Simulation summary

bilayer of boron phosphide on MoSSe (S-Mo-Se from the bottom) sliding from AbA Bc to AbA Ca stacking, sites lettered from the bottom, anions in capitals, strained to a common lattice by rev-vdW-DF2 (remark: not checked against measurements) -> lattice const. 3.218 Å
AbA/BcB/CaC/AbA/CaC/AbA-stacked 6-layer MoS₂, sites lettered from the bottom, anions in capitals by r²SCAN+rVV10 -> a (constrained to the monolayer lattice constant a_ML) 3.171 Å, electrostatic potential jump from the vacuum below to the vacuum above -167.1 mV, out-of-plane dipole moment per unit area P_2D (positive upward) -1.48 pC/m
antiparallel bilayer of GaSe-type AlSe on PtSe2 sliding from AbC AccA to AbC BaaB stacking, sites lettered from the bottom, anions in capitals, strained to a common lattice by r²SCAN+rVV10 (remark: not checked against measurements) -> lattice const. 3.714 Å, isotropic in-plane strain imposed on the PtSe₂ layer 0.73 %, biaxial strain of the GaSe-type AlSe layer -0.73 %, change in the vacuum-to-vacuum electric potential difference, top minus bottom -72.3 mV, switchable 2D sheet polarization (half the size of the change in dipole per area normal to the plane) 0.320 pC/m, interlayer binding energy (in AbC BaaB stacking) 16.29 meV/Å²
a bilayer of H-MoSTe (S-Mo-Te from the bottom) on H-MoSTe (Te-Mo-S from the bottom) sliding from AbA BcB to AbA CaC stacking, sites lettered from the bottom, anions in capitals by optB86b-vdW (remark: not checked against measurements) -> a (constrained to the monolayer lattice constant a_ML) 3.339 Å, change in the vacuum-to-vacuum electric potential difference, top minus bottom 173.1 mV, switchable 2D sheet polarization (half the size of the change in dipole per area normal to the plane) 0.766 pC/m, monolayer 2D elastic constant C11 112.0 N/m, monolayer 2D elastic constant C12 23.7 N/m
bilayer of MoSSe (Se-Mo-S from the bottom) on MoSSe (S-Mo-Se from the bottom) sliding from AbA BcB to AbA CaC stacking, at -2% biaxial strain, sites lettered from the bottom, anions in capitals by r²SCAN+rVV10 (remark: not checked against measurements) -> fixed lattice constant (a = (1 + ε)a_monolayer at the applied strain ε) 3.171 Å, magnitude of the electrostatic potential drop across a lone MoSSe layer on this lattice 0.759 V, change in the vacuum-to-vacuum electric potential difference, top minus bottom 57.7 mV, switchable 2D sheet polarization (half the size of the change in dipole per area normal to the plane) 0.255 pC/m, energy per unit area required to separate the layers 21.64 meV/Å^2, sliding barrier ΔE 11.98 meV per unit cell
3-layer stack of α-In2Se3-type Ga2Se3 (fourfold side down) in AbBcA BcCaB CaAbC stacking, sites lettered from the bottom, anions in capitals by LDA (remark: not checked against measurements) -> a (constrained to the monolayer lattice constant a_ML) 3.736 Å
a bilayer of GaSe-type GaInS2 (S-In-Ga-S from the bottom) on SnS2 sliding from AbC AccA to AbC BaaB stacking, sites lettered from the bottom, anions in capitals, strained to a common lattice by LDA (remark: not checked against measurements) -> lattice const. 3.640 Å, change in the vacuum-to-vacuum electric potential difference, top minus bottom -64.6 mV, switchable 2D sheet polarization (half the size of the change in dipole per area normal to the plane) 0.286 pC/m, sliding barrier height leaving AbC AccA stacking 21.85 meV per unit cell, sliding energy barrier per unit area out of AbC AccA stacking 1.904 meV/Å^2, activation energy for interlayer sliding from AbC BaaB stacking 10.57 meV per unit cell
bilayer of WSSe (S-W-Se from the bottom) on WSSe (Se-W-S from the bottom) sliding from AbA BcB to AbA CaC stacking, at +4% biaxial strain, sites lettered from the bottom, anions in capitals by r²SCAN+rVV10 (remark: not checked against measurements) -> fixed lattice constant (a = (1 + ε)a_monolayer at the applied strain ε) 3.366 Å, magnitude of the electrostatic potential drop across a lone WSSe layer on this lattice 0.675 V, change in the vacuum-to-vacuum electric potential difference, top minus bottom 148.8 mV, switchable 2D sheet polarization (half the size of the change in dipole per area normal to the plane) 0.659 pC/m, energy per unit area required to separate the layers 20.68 meV/Å^2, sliding barrier ΔE 17.41 meV per unit cell